| crystal | space group | system | functional | remark | result |
|---|---|---|---|---|---|
| Mg2CdZnTe4 | P-4m2 | - | DFT (r2SCAN) | - | directionally averaged hole effective mass (harmonic mean) 0.341 m0 |
| Cu<sub>2</sub>CaP<sub>2</sub> | I4/mmm, No. 139 | - | hybrid DFT (HSE06) | - | theoretical band gap 0.00 eV |
| SrHN | I4mm | - | r2SCAN+D3(BJ) | - | minimum optical phonon frequency ω<sub>min</sub> at the Γ point (imaginary modes negative) 226.4 1/cm; direction-averaged optical dielectric constant 4.152; zero-frequency electronic refractive index (directional average) 2.038; n<sub>e</sub> − n<sub>o</sub> -0.066 |
| CdHfNAs | R-3m, No. 166 | - | TM | - | DOS within ~0.2 eV of E<sub>F</sub> 0.391 states/eV per atom |
| BaWS4 | I41/amd | - | DFT-PBEsol | - | formation enthalpy -1.05 eV/atom |
| Ga<sub>2</sub>ZnSeSTe<sub>2</sub> | P1, No. 1 | - | hybrid DFT (HSE06) | - | theoretical lowest direct band-gap energy E<sub>dir</sub> 2.163 eV |
| RhPdFeGe | F-43m, No. 216 | - | MS-PBEl | - | formation enthalpy -0.32 eV/atom |
| AlPOTe<sub>3</sub> | P1, No. 1 | - | MACE-MPA-0 (machine-learned potential) | - | V/N 29.7 Å^3/atom |
| Hg3Bi2I2 | P-1 | - | DFT (LDA) | - | DOS within ~0.2 eV of E<sub>F</sub> 0.066 states/eV per atom |
| S | Cmme, No. 67 | at 2 GPa | PET-OMat-S+D3(BJ) (machine-learned potential) | doubtful: it relaxed to a cell whose proportions differ from the given one's by over 8% | minimum optical phonon frequency ω<sub>min</sub> at the Γ point (imaginary modes negative) 130.7 1/cm |
| RhMo<sub>3</sub>Ti<sub>4</sub> | Pmmm, No. 47 | - | r2SCAN+rVV10 | - | DOS within ~0.2 eV of E<sub>F</sub> 1.137 states/eV per atom |
| NiFeP | P-62m, No. 189 | - | SCAN+rVV10 | - | DOS within ~0.2 eV of E<sub>F</sub> 0.630 states/eV per atom; spin polarization around the Fermi energy -37.08 %; largest atomic spin magnetic moment 2.235 μB |